The (B(C) + B(C)) complex in 3C-SiC (3C polytype, charge +1, spin 1/2, about Cs symmetry, nucleus: Si with 3 C at 1.86 to 1.90 Å and 1 B at 2.14 Å, 2.14 Å from the atom with the most spin, mean of 2 alike) was studied in PBEsol on HSE06 geometries (remark: probably depends on the cell's size; the isotropic part lacks core polarization), where its isotropic ²⁹Si hyperfine coupling a equals -3.83 MHz and its axial ²⁹Si hyperfine coupling b (A∥ = a + 2b) equals -3.03 MHz. Within PBEsol on r²SCAN geometries, Pd(i) diffusion in Mo2N (space group I4_1/amd) (remark: not checked against measurements; the host's order may not be its lowest; the perfect host can distort, which makes this less sure; a lower, disordered structure isn't counted) is found to have a migration barrier (within the (001) plane) of 2.22 eV, a migration barrier (in all three dimensions) of 2.22 eV and a solution energy at the highest saddle (against bulk Pd) of 6.43 eV.